Computed values

ferroelectric orthorhombic hafnium oxide, V_O–Ti_Hf complex, in its lowest form at each charge
functional: DD-r2SCAN
remark: the supercell may bias an open shell's anisotropy; not checked against measurements
P_min (q = -1, E_F at VBM), lowest principal value of the elastic dipole tensor P_ij (P > 0 for expansion): -5.4 eV
intermediate principal value of the force dipole tensor (elastic dipole, positive for dilation of the crystal) in the -1 charge state, E_F at the valence band top: -4.5 eV
largest principal elastic dipole component, q = -1, Fermi level referenced to and set at the VBM (positive sign for lattice dilation): -0.2 eV

4H-silicon carbide, Cu_Si, in its lowest form at each charge
functional: DD-r2SCAN
remark: not checked against measurements
P_min (q = -2, E_F at VBM), lowest principal value of the elastic dipole tensor P_ij (P > 0 for expansion): 0.0 eV
intermediate principal value of the force dipole tensor (elastic dipole, positive for dilation of the crystal) in the -2 charge state, E_F at the valence band top: 6.2 eV
largest principal elastic dipole component, q = -2, Fermi level referenced to and set at the VBM (positive sign for lattice dilation): 14.8 eV

beta-gallium oxide [C2/m], O_i, in its lowest form at each charge
functional: DD-r2SCAN
remark: not checked against measurements
algebraically smallest eigenvalue of P_ij, the elastic dipole tensor, in the 0 charge state (positive if the crystal expands): 5.2 eV
intermediate eigenvalue of the elastic dipole tensor in charge state 0 (positive for lattice expansion): 10.7 eV
largest principal value of the elastic dipole tensor in charge state 0 (positive for lattice expansion): 16.9 eV

rutile tin dioxide, Al_Sn, in its lowest form at each charge
functional: HSEsol
remark: the supercell may bias an open shell's anisotropy; not checked against measurements
P_min (q = +1, E_F at VBM), lowest principal value of the elastic dipole tensor P_ij (P > 0 for expansion): -9.8 eV
intermediate principal value of the force dipole tensor (elastic dipole, positive for dilation of the crystal) in the +1 charge state, E_F at the valence band top: -7.4 eV
largest principal elastic dipole component, q = +1, Fermi level referenced to and set at the VBM (positive sign for lattice dilation): -6.1 eV

cubic diamond (carbon), V_C–Al_C complex, in its lowest form at each charge
functional: HSE06 hybrid DFT
P_min (q = -2, E_F at VBM), lowest principal value of the elastic dipole tensor P_ij (P > 0 for expansion): -12.2 eV
intermediate principal value of the force dipole tensor (elastic dipole, positive for dilation of the crystal) in the -2 charge state, E_F at the valence band top: 24.4 eV
largest principal elastic dipole component, q = -2, Fermi level referenced to and set at the VBM (positive sign for lattice dilation): 31.5 eV

GaN (gallium nitride), Mn_Ga, in its lowest form at each charge
functional: HSE06 hybrid DFT
remark: not checked against measurements
P_min (q = +1, E_F at VBM), lowest principal value of the elastic dipole tensor P_ij (P > 0 for expansion): -4.3 eV
intermediate principal value of the force dipole tensor (elastic dipole, positive for dilation of the crystal) in the +1 charge state, E_F at the valence band top: -0.8 eV
largest principal elastic dipole component, q = +1, Fermi level referenced to and set at the VBM (positive sign for lattice dilation): 4.5 eV

wurtzite AlN [P63mc], Zr on Al's site next to a vacancy of Al, in its lowest form at each charge
functional: r2SCAN meta-GGA
remark: not checked against measurements
algebraically smallest eigenvalue of P_ij, the elastic dipole tensor, in the 0 charge state (positive if the crystal expands): 3.5 eV
intermediate eigenvalue of the elastic dipole tensor in charge state 0 (positive for lattice expansion): 19.1 eV
largest principal value of the elastic dipole tensor in charge state 0 (positive for lattice expansion): 19.3 eV

corundum (alumina), W_i, in its lowest form at each charge
functional: DD-r2SCAN
remark: the supercell may bias an open shell's anisotropy; not checked against measurements
P_min (q = +2, E_F at VBM), lowest principal value of the elastic dipole tensor P_ij (P > 0 for expansion): 28.4 eV
intermediate principal value of the force dipole tensor (elastic dipole, positive for dilation of the crystal) in the +2 charge state, E_F at the valence band top: 28.4 eV
largest principal elastic dipole component, q = +2, Fermi level referenced to and set at the VBM (positive sign for lattice dilation): 48.1 eV

bixbyite indium oxide, N_O–N_O complex, in its lowest form at each charge
functional: r2SCAN meta-GGA
remark: the supercell may bias an open shell's anisotropy; not checked against measurements
P_min (q = +1, E_F at VBM), lowest principal value of the elastic dipole tensor P_ij (P > 0 for expansion): -1.3 eV
intermediate principal value of the force dipole tensor (elastic dipole, positive for dilation of the crystal) in the +1 charge state, E_F at the valence band top: 5.4 eV
largest principal elastic dipole component, q = +1, Fermi level referenced to and set at the VBM (positive sign for lattice dilation): 9.1 eV

InGaZnO4 [P2/m], Si on Ga's site next to a vacancy of In, with its cations ordered, in its lowest form at each charge
functional: DD-r2SCAN
remark: the supercell may bias an open shell's anisotropy; not checked against measurements
P_min (q = -1, E_F at VBM), lowest principal value of the elastic dipole tensor P_ij (P > 0 for expansion): -6.7 eV
intermediate principal value of the force dipole tensor (elastic dipole, positive for dilation of the crystal) in the -1 charge state, E_F at the valence band top: -6.3 eV
largest principal elastic dipole component, q = -1, Fermi level referenced to and set at the VBM (positive sign for lattice dilation): 2.6 eV

cubic scandium oxide [Ia-3], Li_i, in the lowest form on its migration path
functional: r2SCAN meta-GGA
remark: a rival form or path lies close; not checked against measurements
P_min (q = +1, E_F at VBM), lowest principal value of the elastic dipole tensor P_ij (P > 0 for expansion): 3.9 eV
intermediate principal value of the force dipole tensor (elastic dipole, positive for dilation of the crystal) in the +1 charge state, E_F at the valence band top: 5.0 eV
largest principal elastic dipole component, q = +1, Fermi level referenced to and set at the VBM (positive sign for lattice dilation): 7.0 eV

α-molybdenum disilicide [I4/mmm], W_Mo
functional: RPBE
remark: not checked against measurements
lowest principal elastic dipole moment (positive sign: defect expands the lattice): 0.1 eV
intermediate eigenvalue of the elastic dipole tensor (positive for lattice expansion): 0.5 eV
maximum eigenvalue of the elastic dipole tensor P_ij (positive = expansive): 0.5 eV

beta-silicon nitride, Hf_i, in the lowest form on its migration path
functional: HSE06 hybrid DFT
remark: the supercell may bias an open shell's anisotropy; not checked against measurements
P_min (q = +2, E_F at VBM), lowest principal value of the elastic dipole tensor P_ij (P > 0 for expansion): 5.7 eV
intermediate principal value of the force dipole tensor (elastic dipole, positive for dilation of the crystal) in the +2 charge state, E_F at the valence band top: 8.7 eV
largest principal elastic dipole component, q = +2, Fermi level referenced to and set at the VBM (positive sign for lattice dilation): 8.7 eV

monoclinic ZrO2 [P21/c], N on O's site next to a vacancy of O, in the lowest form on its migration path
functional: HSE06 hybrid DFT
remark: a rival form or path lies close; not checked against measurements
P_min (q = +1, E_F at VBM), lowest principal value of the elastic dipole tensor P_ij (P > 0 for expansion): -3.3 eV
intermediate principal value of the force dipole tensor (elastic dipole, positive for dilation of the crystal) in the +1 charge state, E_F at the valence band top: 2.3 eV
largest principal elastic dipole component, q = +1, Fermi level referenced to and set at the VBM (positive sign for lattice dilation): 3.1 eV

α-quartz SiO2 [P3221], Hg on Si's site, in its lowest form at each charge
functional: r2SCAN meta-GGA
remark: the supercell may bias an open shell's anisotropy; not checked against measurements
P_min (q = -1, E_F at VBM), lowest principal value of the elastic dipole tensor P_ij (P > 0 for expansion): 2.0 eV
intermediate principal value of the force dipole tensor (elastic dipole, positive for dilation of the crystal) in the -1 charge state, E_F at the valence band top: 3.8 eV
largest principal elastic dipole component, q = -1, Fermi level referenced to and set at the VBM (positive sign for lattice dilation): 9.5 eV

Si (silicon), Nb_Si, in its lowest form at each charge
functional: HSE06 hybrid DFT
algebraically smallest eigenvalue of P_ij, the elastic dipole tensor, in the 0 charge state (positive if the crystal expands): 5.2 eV
intermediate eigenvalue of the elastic dipole tensor in charge state 0 (positive for lattice expansion): 5.2 eV
largest principal value of the elastic dipole tensor in charge state 0 (positive for lattice expansion): 8.3 eV